Simulation summary

formula, symmetry, theory, remark, enthalpy of mixing ΔH_mix from the P4/mmm end members BaCaNb2O6 and BaPbNb2O6 [meV per atom]
Ba2CaPbNb4O12, I4/mmm, DFT-PBEsol, doubtful: the cell and its end members may not have kept one structure, 1.350